Simulation summary

- silicon, Sb-Se pair (Sb_Si–Se_Si), charge 0, spin 1/2, about C3v symmetry: r2SCAN on HSE06 geometries (remark: probably depends on the cell's size) sum of Sb atomic spin populations 0.01 electrons, sum of Se atomic spin populations 0.02 electrons, sum of Si atomic spin populations 0.97 electrons
- OH⁻-mediated Mo–O bond scission in the MoO3 model cluster MoO2(OH)-OMoO2OH in water, 1 further explicit water, etchant at 1 mol/L, hydrolysis: r2SCAN-D4/SMD//B3LYP-D4 (remark: this method missed its lab check; the metal has fewer neighbors than in many solids, so may react far more easily than its film; the metal may hold too few waters; with so few waters the barrier may be far off; ωB97M-V's barriers on metals are below measured ones; forms with a further bridge, which can be much lower, were left out) maximum Gibbs energy rise from the reactants or any minimum to a later transition state at 25 °C 19.4 kJ mol⁻¹, log10(k_Eyring/s⁻¹) per bond at 25 °C with 1 mol/L etchant 9.4
- Al-terminated NiAl(100) with subsurface interstitial N, 1.5 N atoms/nm², most stable site 2.15 to 4.3 Å deep: BEEF-vdW on rescaled rev-vdW-DF2 geometries (remark: the same calculation in rev-vdW-DF2 missed its lab check on pure metals; the clean slab may be magnetic) absorption energy of N relative to NH3(g) − 3/2 H2(g) (negative = exothermic) 2.40 eV
- cubic Y2O3 (Ia-3), Hf on Y's site next to N on O's site, charge -1, spin 1/2, on the Y site with 6 O at a mean 2.28 Å, about C1 symmetry, nucleus: N with 1 Hf at 2.03 Å and 3 Y at 2.31 to 2.34 Å, part of the defect, 5.4 Å from the atom with the most spin: PBEsol on HSE06 geometries ¹⁴N Fermi contact hyperfine constant 0.51 MHz, ¹⁴N dipolar HFCC A_dip (A∥ = A_iso + 2A_dip) 0.03 MHz, atomic spin population (Voronoi partitioning) 0.000 electrons
- bare MgO(100), reaction Mg* + 2 HCl(g) + 2 N2H4(g) → Mg vacancy holding 2 H + MgCl2(N2H4)2(g) at a top Mg atom (originally bonded to 5 O), 1.41 nm² cell: rev-vdW-DF2//r2SCAN+rVV10 (remark: not checked against measurements) overall reaction energy, normalized per atom removed -1.49 eV
- Ir(cyclo[CH2CHCHCHCHCH])(ethylcyclopentadienyl)* → Ir(ethylcyclopentadienyl)* + cyclo[CH2CHCHCHCHCH]* on the Ir(100) surface: harmonic transition-state theory on r2SCAN+rVV10//rev-vdW-DF2 (remark: the same calculation in rev-vdW-DF2 missed its lab check on barriers) log₁₀(k_−1/s⁻¹), reverse step, per site with θ = 1 for each reacting adsorbate, T = 300 °C -4.9
- amorphous In-Zn oxide (In:Zn = 2:1), In atom (bonded to 5 O; 3.85 Å from the defect) at an O vacancy holding two H (charge +2; as one H on metal and a hydroxyl; the missing O was bonded to 1 In and 2 Zn; nearest metals Zn at 1.7 Å, In at 2.1 Å, Zn at 2.5 Å, In at 3.4 Å and In at 3.5 Å): DFT-r2SCAN (remark: not checked against measurements; a learned potential made the glass; without the cell's charged background, about 0.2 eV higher per unit of positive charge; with the core hole its sign may differ) initial-state In 1s core-level binding energy shift relative to the In average in the defect-free film 0.20 eV, initial-state ΔBE(In 1s) vs. the same atom without the defect 0.02 eV
- bare Ag(111) substrate, ordered monolayer of the alkyne C20H38 (R-C≡CH → RCC* + ½ H2, R = octadecyl): BEEF-vdW on rev-vdW-DF2 geometries (remark: this kind of calculation missed its lab check) most favourable monolayer density in terms of energy per molecule (of 3.97, 4.63 and 5.56) 5.56 molecules/nm²
- α-quartz SiO2(0001) with 9.7 geminal silanols per nm² plus 5.6 HCl per nm², one impact of a neutral 25 eV Ar atom, incident along the normal, aimed at a point 0.1 Å from the highest Si atom, on a line that passes 1.22 Å from Cl 0.6 Å above the top and 0.10 Å from Si 1.1 Å below the top, slab at 0 K, depths below the host's highest atom, negative above it: r2SCAN molecular dynamics (remark: the total energy wasn't well conserved; one trajectory, not a mean) projectile's kinetic energy 35.9 fs into the simulation 9.41 eV, projectile's kinetic energy 47.9 fs into the simulation 4.48 eV, projectile's kinetic energy 94.4 fs into the simulation 0.67 eV, projectile's kinetic energy 170.9 fs into the simulation 0.28 eV, projectile's kinetic energy 212 fs into the simulation 0.35 eV, projectile's kinetic energy 289.3 fs into the simulation 0.62 eV
- copper dialuminide (I4/mcm, tetragonal), freestanding 0.75 nm thick membrane with (101) surface orientation, made, 12 atomic layers, both faces Al-terminated and cut 0.34 Å above the next Cu layer, with 4.3 Cl atoms/nm² adsorbed in an ordered layer on the top face, 300 K, current along [010]: DFT-r2SCAN (remark: not checked against measurements) ballistic conductance per unit width G/W 6.36 G₀/nm, ballistic electrical conductance divided by cross-section area 0.658 ×10¹⁵ S/m², conductance per unit cross section relative to bulk in the ballistic limit 0.709, electrical conductivity normalized to the bulk value for the same constant relaxation time 0.364, G_bal/G_bal,clean along the same crystal direction 0.980
- amorphous InGaZnO_x (In/Ga/Zn molar ratio 3/1/2), O atom (neighbours Zn at 2.05 Å (which has 4 O), In at 2.08 Å (5 O), In at 2.13 Å (5 O), Zn at 2.21 Å (4 O); 2.48 Å from the defect) at an O vacancy (charge +2; the missing O was bonded to 2 In and 1 Zn; nearest metals Zn at 2.2 Å, In at 2.3 Å, In at 2.4 Å, Zn at 2.7 Å and In at 3.0 Å): r2SCAN with half a core hole (remark: such values missed their lab check; a learned potential made the glass; includes a lasting rearrangement of the glass) defect-induced shift of the same atom's O K-edge onset -0.17 eV, O K-edge XAS centroid shift vs. the same atom in the defect-free structure -0.14 eV
- hydroxylated α-Al2O3(1-102) substrate with 4.1 × 10¹⁴ terminal and 4.1 × 10¹⁴ bridging OH groups per cm², surface O atom (bonded to H and Al, and to Si of the adsorbate; accepting an H bond from O, donating an H bond to Cl; 0.2 Å above the adsorbate-free surface's top heavy atom) beside reacted SiMe3Cl (split into C3H9Si (on O) and Cl (on Al)), coverage 0.82 per nm²: HSE06 ΔSCF on r2SCAN+rVV10 geometries (remark: its lab check passed, but had no case like this; other products may be lower) binding energy E_b of the oxygen 1s level with respect to the vacuum level of the surface without adsorbates (calibrated to one measured line) 537.85 eV, E_B(O 1s) − E_B(substrate O 1s) 2.09 eV
- monoclinic hafnium oxide, In-H pair (In_Hf–H_i), net spin 1 μB at charge +1 and 0 μB at charge 0: DFT-HSE06 (remark: the host also self-traps holes; such energies were too low in their lab check) optical ionization energy (vertical) for hole detrapping from charge +1 1.94 eV
- Hf2Si2O5N2 in non-crystalline form, reaction Si-N + HCl → Si-Cl + H-N of one molecule with one Si-N bond, at one 1.75 Å bond picked for a low transition state, with the attacked Si bonded to 2 O and 2 N, and the leaving N to 3 Si at angles of 110° and 120° to the bond: r2SCAN+rVV10 (remark: a learned potential made the glass; other bonds change too) ZPVE contribution to the reactant-complex energy (w.r.t. the infinitely separated molecule and glass) 0.07 eV
- N2H4 adsorbed on a bare In0.5Ga0.5As(110) slab, coverage 0.69 per nm², intact: r2SCAN+rVV10 (remark: the alloy is an ordered stand-in) shortest N(adsorbate)-Ga(surface) bond length 2.10 Å, maximum change in N–N bond length upon adsorption 0.022 Å, largest N-H bond length change upon adsorption 0.015 Å
- gaseous Nb(NtBu)(NEt2)2, name: (tert-butylimido)bis(diethylamido)niobium: G0W0@ωB97X-D3(BJ)//ωB97X-D3(BJ) (remark: not checked against measurements) binding energy of occupied level 13, counted from the highest, with levels of like energy grouped 13.1 eV, binding energy of occupied level 14, counted from the highest, with levels of like energy grouped 13.5 eV, binding energy of occupied level 15, counted from the highest, with levels of like energy grouped 13.7 eV, binding energy of occupied level 16, counted from the highest, with levels of like energy grouped 13.9 eV, binding energy of occupied level 17, counted from the highest, with levels of like energy grouped 14.5 eV, binding energy of occupied level 18, counted from the highest, with levels of like energy grouped 14.8 eV
- 4-atom W cluster on the bare m-ZrO2(-111) surface, unreacted with the surface: rev-vdW-DF2 (remark: the same calculation in r2SCAN+rVV10 missed its lab check) flat-lying to heaped or upright conversion energy 0.07 eV
- a single Bi adatom on Ru(10-10): transition-state theory on PBEsol (remark: the same calculation in r2SCAN+rVV10 missed its lab check on barriers) jump rate per path in the next-easiest direction after the easiest at 25 °C 1.3e-07 s⁻¹, jump rate per path in the next-easiest direction after the easiest at 100 °C 0.00085 s⁻¹, jump rate per path in the next-easiest direction after the easiest at 250 °C 19 s⁻¹, jump rate per path in the next-easiest direction after the easiest at 400 °C 5100 s⁻¹
- third intermediate in the aqueous cleavage of the Ge-N bond of GeF3-NHGe(OH)3 (a cluster model of the oxidised surface of a nitride of Ge) by H3PO4, 3 further explicit waters, etchant at 1 mol/L, associative path; at this point: adduct: ωB97M-V/SMD//B3LYP-D4 bond order (Wiberg) of the Ge–N linkage to the departing fragment 0.49, IAO atomic charge at the Ge centre 1.81 e, partial charge on the leaving nitrogen from intrinsic atomic orbital analysis -0.88 e
- perovskite BaTiO3 with 1 Ti replaced by Mg and 2 Ba by La in a supercell of 8 formula units, lowest arrangement found, stress-free, space group Amm2, pseudocubic axes a ≤ b ≤ c: DFT (LDA) (remark: not checked against measurements) a 3.915 Å, b-axis length 3.938 Å, c 3.938 Å, cell volume per formula unit 60.73 Å3, average cation–anion–cation bond angle between linked octahedra 174.2 °, max. cell-angle deviation from 90° 0.2 °
- gaseous RhH(CH2CHCH2)(GeH3)(CO): ωB97X-D3(BJ) dipole moment μ 2.04 D
- Rh (Fm-3m), randomly placed Mg atoms on Rh sites, 12.0 per 100 lattice sites, atoms at rest, averaged over directions: r2SCAN + Kubo-Greenwood on PBEsol geometries electrical resistivity in the T → 0 limit 41.0 uOhm cm, residual electrical resistivity normalized by defect concentration 3.4 μΩ cm per % of sites
- 4H-silicon carbide, interstitial Ru atom (Ru_i), 4H polytype, charge -1, spin 1/2, about C1 symmetry, nucleus: Si with 4 C at 1.86 to 2.00 Å and 1 Ru at 2.29 Å, 2.29 Å from the atom with the most spin: r2SCAN on HSE06 geometries (remark: the isotropic part lacks core polarization) Si-29 contact hyperfine constant 13.0 MHz, axial spin-dipolar term b of the ²⁹Si A-tensor (A∥ = a_iso + 2b) -0.60 MHz
- tetragonal strontium titanate (I4/mcm, tetragonal), Ag on the Ti site (Ag_Ti), charge 0, spin 1/2, about C1 symmetry, nucleus: O with 1 Ag at 1.97 Å, 1 Ti at 2.02 Å and 3 Sr at 2.59 to 2.83 Å, 1.97 Å from the atom with the most spin: DD-PBE0 on HSE06 geometries (remark: this charge is never the stable one; some of the distortion may be the host's own) ¹⁷O A_iso -13.1 MHz, axial component of the ¹⁷O hyperfine tensor, (A∥ − A_iso)/2 -6.99 MHz, ¹⁷O C_Q -9.45 MHz, atomic spin population (Voronoi partitioning) 0.038 electrons
- post-reaction complex of the gas-phase protolysis InCl3 + HBr → InBrCl2 + HCl, singlet: ωB97X-D3(BJ) d(H–Cl) for the bond formed by the reaction 1.29 Å, Mayer bond order for the hydrogen–chlorine bond established in the course of the reaction 0.93
- In–N bond cleavage in In(OH)2(H2O)-NHIn(OH)2(H2O) (a cluster model of InN) by HCl in aqueous solution, 3 further explicit waters, etchant at 1 mol/L, its parts already together, a path on which the metal first binds the new group: r2SCAN-D4/SMD//B3LYP-D4 (remark: this method missed its lab check; the change with temperature is unreliable; the metal has fewer neighbors than in many solids, so may react far more easily than its film; the metal may hold too few waters; ωB97M-V's barriers on metals are below measured ones; forms with a further bridge, which can be much lower, were left out) log10 of the Eyring rate constant per bond (s⁻¹) at 80 °C and 1 M preassociated etchant 4.6
- the reaction TaBr* → Ta* + Br* on Al-terminated Al3Ta(110) precovered with 6.5 Al per nm², 1.4 nm² cell: r2SCAN+rVV10//rev-vdW-DF2 (remark: the same calculation in rev-vdW-DF2 missed its lab check on clean surfaces' barriers; an adsorbed state may be short-lived; the barrier may be too high, as the path starts above the reactants' lowest state; the surface itself rearranges) reverse activation barrier from the separately adsorbed products 0.23 eV
- amorphous gallium zinc oxide with an atomic Ga:Zn ratio of 1:2, O atom (bonded to 1 Ga and 3 Zn; 2.83 Å from the defect) at an O vacancy with one H 3.9 Å away (charge -1; as H on metal; the missing O was bonded to 1 Ga and 3 Zn; the metals nearest to the vacant site are Zn at 1.5 Å, Zn at 1.6 Å, Zn at 1.8 Å, Zn at 2.0 Å and Zn at 3.3 Å): DFT-r2SCAN (remark: not checked against measurements; a learned potential made the glass; metals trap two of the electrons, and in HSE06 such forms are almost never as stable as charge +1; without the cell's charged background, about 0.2 eV higher per unit of positive charge; with the core hole its sign may differ) initial-state O 1s core-level binding energy shift relative to the O average in the defect-free film 0.26 eV, initial-state ΔBE(O 1s) vs. the same atom without the defect 0.16 eV
- amorphous InGaZnO_x (In/Ga/Zn molar ratio 10/1/1), O atom (neighbours In at 2.07 Å (which has 4 O), In at 2.14 Å (5 O), In at 2.17 Å (5 O); 2.42 Å from the defect) at an O vacancy (charge 0; the missing O was bonded to 4 In; nearest metals In at 1.8 Å, In at 2.0 Å, In at 2.4 Å, In at 2.7 Å and In at 3.9 Å): r2SCAN with a full core hole (remark: such values missed their lab check; a learned potential made the glass) defect-induced shift of the same atom's O K-edge onset -0.40 eV, O K-edge XAS centroid shift vs. the same atom in the defect-free structure -0.26 eV
- the reaction AlH2* → AlH* + H* on Al-terminated D023-ZrAl3(110): optB88-vdW//rev-vdW-DF2 (remark: this method puts whole depositions too far uphill) energy change of the surface reaction, each species adsorbed on its own 0.05 eV
- intermediate of the gas-phase ligand exchange Ru(dmpd)2 + AlCl3 → Ru(dmpd)Cl + Al(dmpd)Cl2, singlet, with both the old and the new bonds; dmpd: 2,4-dimethylpentadienyl: PBE0-D3(BJ)//ωB97X-D3(BJ) (remark: not checked against measurements) ΔH(298 K) relative to separated reactants -74.5 kJ mol⁻¹
- addition reaction RuOF4 + SiH4 → RuH(SiH3O)F4 in the gas phase: PBE0-D3(BJ)//ωB97X-D3(BJ) (remark: not checked against measurements; spin-contaminated; a species has a lower, rearranged form) enthalpy change of the reaction at 298 K 19.2 kJ mol⁻¹